Computed values

Within r2SCAN meta-GGA, ScAsSe [P4/nmm] is found to have a crystallographic density Dx of 5.61 g/cm^3, a decomposition energy (negative if stable) of 63 meV per atom and a N(EF) of 0.14 per eV per atom.
Within r2SCAN+rVV10, K5Cu2Cd4W4Te8Cl15 [R3] is found to have a crystallographic density Dx of 5.18 g/cm^3, a decomposition energy (negative if stable) of 57 meV per atom and a cohesive energy of the solid of 3.52 eV atom⁻¹.